Computed values

crystal, symmetry, functional, result
hexagonal Ni6CuZn, P-6m2, r²SCAN, unscreened Drude plasma frequency ħω_p 5.31 eV; minimum unscreened plasma energy over polarizations 5.18 eV; first (lowest) plasmon energy 13.25 eV; −ε′/ε″ (633 nm) 0.61; solar absorptance of an opaque sample 29 %; luminous transmittance T_lum for a 10 nm thin film 25 %
orthorhombic La4P3Cl, Cmmm, r2SCAN+rVV10, unscreened Drude plasma frequency ħω_p 3.75 eV; minimum unscreened plasma energy over polarizations 3.43 eV; first (lowest) plasmon energy 1.43 eV; energy width of the transparent range above the plasmon 0.03 eV; solar absorptance of an opaque sample 61 %; luminous transmittance T_lum for a 10 nm thin film 62 %
hexagonal TiVB4, P6/mmm, r²SCAN, unscreened Drude plasma frequency ħω_p 5.67 eV; minimum unscreened plasma energy over polarizations 5.40 eV; solar absorptance of an opaque sample 41 %; luminous transmittance T_lum for a 10 nm thin film 24 %; width of the hyperbolic frequency range 0.00 eV; interband ε2 averaged over 800–2500 nm 30
hexagonal MgZr6Bi2, P-62m, r²SCAN, unscreened Drude plasma frequency ħω_p 2.38 eV; minimum unscreened plasma energy over polarizations 1.80 eV; first (lowest) plasmon energy 15.57 eV; solar absorptance of an opaque sample 47 %; luminous transmittance T_lum for a 10 nm thin film 26 %; width of the hyperbolic frequency range 0.00 eV
Ta2WFe, Fm-3m, r²SCAN, unscreened Drude plasma frequency ħω_p 3.89 eV; first (lowest) plasmon energy 22.28 eV; solar absorptance of an opaque sample 38 %; luminous transmittance T_lum for a 10 nm thin film 11 %; interband ε2 averaged over 800–2500 nm 48
tetragonal YNiP2, P4/nmm, r²SCAN, unscreened Drude plasma frequency ħω_p 3.97 eV; minimum unscreened plasma energy over polarizations 2.35 eV; first (lowest) plasmon energy 18.08 eV; solar absorptance of an opaque sample 41 %; luminous transmittance T_lum for a 10 nm thin film 32 %; width of the hyperbolic frequency range 0.00 eV
tetragonal VMo7, P4/mmm, r²SCAN, unscreened Drude plasma frequency ħω_p 7.25 eV; minimum unscreened plasma energy over polarizations 7.14 eV; first (lowest) plasmon energy 11.20 eV; −ε′/ε″ (633 nm) 0.06; solar absorptance of an opaque sample 34 %; luminous transmittance T_lum for a 10 nm thin film 15 %
Au2Ge2Bi, I4/mmm, r²SCAN, unscreened Drude plasma frequency ħω_p 5.89 eV; minimum unscreened plasma energy over polarizations 4.01 eV; first (lowest) plasmon energy 14.51 eV; −ε′/ε″ (633 nm) 0.44; solar absorptance of an opaque sample 25 %; luminous transmittance T_lum for a 10 nm thin film 12 %